Computed values

At the r2SCAN level, an O atom (bonded to 2 In and 2 Zn; 2.59 Å from the defect) at interstitial H (charge -1; as H on metal; nearest metals In at 1.8 Å, In at 1.9 Å, Zn at 2.7 Å, Zn at 3.4 Å and In at 3.4 Å) in a-InGaZnO (In:Ga:Zn = 5:1:3) (remark: not checked against measurements; a learned potential made the glass; usually not the lowest form at this charge; includes a lasting rearrangement of the glass; without the cell's charged background, about 0.2 eV higher per unit of positive charge; with the core hole its sign may differ) shows an initial-state O 1s binding-energy shift (relative to its element's mean in the defect-free film) of 0.13 eV and an initial-state O 1s binding-energy shift (relative to the same atom without the defect) of -0.29 eV.
At the r2SCAN level, an O atom (bonded to 2 Ga and 1 Zn; 2.59 Å from the defect) at interstitial H (charge -1; as a hydroxyl; nearest metals Ga at 2.2 Å, Ga at 2.2 Å, Zn at 2.4 Å, Ga at 2.9 Å and Ga at 3.1 Å) in amorphous gallium-zinc oxide (2:1 Ga:Zn) (remark: not checked against measurements; a learned potential made the glass; metals trap two of the electrons; without the cell's charged background, about 0.2 eV higher per unit of positive charge; with the core hole its sign may differ) shows an initial-state O 1s binding-energy shift (relative to its element's mean in the defect-free film) of -0.06 eV and an initial-state O 1s binding-energy shift (relative to the same atom without the defect) of 0.16 eV.